First-principles data

Within mBJ, Au2CdSiS2Se2 (C2) is found to have a mh* (harmonic average over directions) of 0.853 mₑ.

Within DFT-PBEsol, palladium mercury fluoride (PdHgF6) (R-3) (remark: doubtful) is found to have a mh* (harmonic average over directions) of 3.058 mₑ.

Within DFT (r2SCAN), Y3ScO6 (R3) (+1.6% uniaxial strain along [0001]) (remark: doubtful) is found to have a mh* (harmonic average over directions) of 2.481 mₑ.

Within MS2, indium gallium vanadium oxide (In3GaV4O16) (C2) is found to have a mh* (harmonic average over directions) of 1.341 mₑ.

Within DFT-PBEsol, Pb5Se4Te (P-3m1) is found to have a mh* (harmonic average over directions) of 0.626 mₑ and a relative energy E_rel (reference: P3m1 ordering) of -3.884 meV atom⁻¹.

Within DFT-PBEsol, BeS4Te2Zn5 (R3) is found to have a mh* (harmonic average over directions) of 0.376 mₑ and a median photon energy of the optical transitions of 5.322 eV.

MgPbSSe (R3m) was studied in DFT-PBEsol, where its mh* (harmonic average over directions) equals 0.285 mₑ, its Voigt–Reuss–Hill shear modulus equals 32.61 GPa, its Hill-averaged Young's modulus equals 83.46 GPa, its elastic tensor component C11 equals 99.71 GPa and its elastic tensor component C12 equals 39.81 GPa.

C6H8Al2O4 (P-1) (+2% uniaxial strain along [001]) was studied in HSE06+D3(BJ) (remark: doubtful), where its mh* (harmonic average over directions) equals 1.163 mₑ.

C2H6Mg (P21/c) was studied in rVV10, where its mh* (harmonic average over directions) equals 1.935 mₑ.

potassium gold phosphide (KAu2P) (I-42d) (+0.75% (001) biaxial strain) was studied in MGGAC, where its mh* (harmonic average over directions) equals 0.351 mₑ.

zinc aluminum selenide (ZnAl2Se4) (R-3m) (+3% (0001) biaxial strain) was studied in r²SCAN-L, where its mh* (harmonic average over directions) equals 0.835 mₑ.

lanthanum indium mercury sulfide (LaInHgS3) (Cmcm) was studied in DFT (r2SCAN), where its mh* (harmonic average over directions) equals 0.495 mₑ.